[r2SCAN+U] Sr2MnGe2O7 melilite: Weiss temperature θ_W = -9.3 K
[r2SCAN+U+rVV10] Rb3V2Cl9 (space group P6_3/mmc, hexagonal): Weiss temperature θ_W = 0.75 K